Calculated properties

Compound, Space group, Case, Functional, Theoretical direct band gap [eV]
AsCl3, P212121, "-3% uniaxial strain along [001], other dimensions held", HSE06@PBE, 5.247
α-potassium bifluoride, -, under uniaxial strain of +1.5% in the [110] direction, DFT-PBEsol, 7.113
ordered Sn0.5Si0.5C, "P-4m2, tetragonal", (100) plane strained biaxially by +1%, DFT-PBEsol, 1.892
ordered Cd0.6Zn0.4S0.6Se0.4, "Cm, monoclinic", -, optB88-vdW, 0.935